Calculated properties

N1 W2 [P6_3/mmc]
functional: the Boltzmann equation for a metal (r2SCAN, scaled by Ziman's formula, with PBEsol's spin-orbit correction)
ρ_ph(77 K) from Ziman's formula (r2SCAN, with any SOC correction): 3.18 μΩ·cm

Pt6AsTe3 [R3m], spin-orbit: if heavy
functional: the Boltzmann equation for a metal (r2SCAN, scaled by Ziman's formula, with PBEsol's spin-orbit correction)
ρ_ph(77 K) from Ziman's formula (r2SCAN, with any SOC correction): 5.36 μΩ·cm